Simulation summary

Ni4Pt in I4/m, no. 87 was studied in DFT (r2SCAN), where its net magnetic moment equals 0.70 μB/atom.

Within hybrid DFT (HSE06), Ir4Ni in C2/m is found to have a density of states within about 0.4 eV of the Fermi level of 0.871 states/eV per atom.

Within PET-OMat-S (machine-learned potential), a (0 0 1)-oriented Bi2NiO6 surface in P4_2/mnm, no. 136 (9.8 Å film) is found to have a surface energy of 1.61 J/m2.

Within DFT (PBEsol), the (100) surface of SnSi3 in Pmmn (10.1 Å film, hydrogen-capped) is found to have an electron affinity of 3.62 eV.

The (100) surface of La5Ga2 in C2/c (8.0 Å film) was studied in r2SCAN+D3(BJ), where its density of states within about 0.2 eV of the Fermi level equals 1.119 states/eV per atom.

a (1 1 0)-oriented Ag5Au4 surface in I4/mmm, no. 139 (18.3 Å film) was studied in TASK, where its calculated band gap equals 0.00 eV.

a (1 0 1)-oriented tetragonal U3Si surface (4.8 Å film) was studied in PBEsol+SOC, where its density of states within about 0.2 eV of the Fermi level equals 2.946 states/eV per atom.

The (110) surface of PtNiCu3 in Imm2 (8.4 Å film) was studied in hybrid DFT (HSE06), where its density of states within about 0.2 eV of the Fermi level equals 0.347 states/eV per atom.